{"formula": "Si4GeSn3", "sg": "P3m1", "case": "+1.6% biaxial strain in the (0001) plane", "xc": "PBEsol+D3(BJ)", "density of electronic states g(E) within roughly 0.2 eV on either side of the Fermi level [states/eV per atom]": 0.037}
{"formula": "Sn2VMo2Se10", "sg": "P-3m1", "xc": "MS-B86bl", "density of electronic states g(E) within roughly 0.4 eV on either side of the Fermi level [states/eV per atom]": 0.469, "spin polarisation of the electronic states near the Fermi level [%]": 22.90, "maximum local spin moment [Bohr magnetons]": 1.568}
{"formula": "β-indium monoselenide", "sg": "No. 194", "case": "under biaxial strain of -1% in the (0001) plane", "xc": "rev-vdW-DF2", "average volume per atom [Å³/atom]": 30}
{"formula": "Ca2HgSn", "sg": "No. 225", "xc": "WC", "average volume per atom [Å³/atom]": 27}
{"formula": "Ir3Co", "sg": "I4/mmm", "xc": "WC", "magnetic moment per atom [μ_B/atom]": 0.3}
{"formula": "LaMn2Sn2", "sg": "No. 139", "xc": "MACE-MPA-0 (machine-learned potential)", "remark": "not the ground state", "modulus of rigidity (Hill average) [GPa]": 31.65, "Young's modulus (Voigt–Reuss–Hill average) [GPa]": 82.10, "elastic stiffness c11 [GPa]": 88.26, "elastic stiffness c12 [GPa]": 50.65, "elastic stiffness c13 [GPa]": 54.72, "elastic stiffness c33 [GPa]": 116.0}
{"formula": "CrPt", "sg": "No. 51", "case": "with the lattice vectors of VPt", "xc": "DFT (PBEsol)", "shear sound speed (polycrystalline) [km/s]": 2.872, "elastic Debye temperature θD [K]": 396.8}
{"formula": "VRuCoCd", "sg": "No. 99", "xc": "DFT (PBEsol)", "B0 [GPa]": 188}